Calculations on an O₈Ti₃W(0 1 0) slab (space group Immm) (thickness t = 9.8 Å) with r2SCAN yield a work function φ of 4.87 eV. Calculations on an Al₂Co₂Ti(11-20) slab (space group R3m) (thickness t = 8.2 Å) with BLYP yield a work function φ of 3.32 eV. With r2SCAN, we obtain for an AlCuNiZn(1 1 0) slab (space group P4mm) (thickness t = 4.1 Å) a work function φ of 4.61 eV. Calculations on a COTi₂(1 1 0) slab (space group I4₁/amd) (thickness t = 6.0 Å) with r2SCAN yield a work function φ of 3.24 eV.